formula	symmetry	functional	result
O$_{8}$Sr$_{2}$Ti$_{3}$	C2/m, monoclinic	r2SCAN meta-GGA	m$_{e}$*[010] 1.2 m₀; effective electron mass at 6° to the c direction 4.0 m₀; electron mass in a direction 6° away from the perpendicular to the b–c plane 16 m₀
Be$_{2}$GeO$_{7}$Pr$_{2}$	P-42$_{1}$m, tetragonal	r2SCAN meta-GGA	electron mass m* in the basal (ab) plane 0.49 m₀; c-axis electron effective mass 0.70 m₀